Compound & Symmetry & Case & Theory & Calculated band gap [eV] & experiment \\
\hline
LaYO3 & P3m1 & (11-20) surface, 7.6 Å film & PBE0@PBE & 5.0 & - \\
cadmoselite (CdSe) & - & (10-10) slab, 14.9 Å film & DFT-PBE & 1.1 & bulk CdSe (α, P63mc): band gap = 1.74 eV (298 K) \\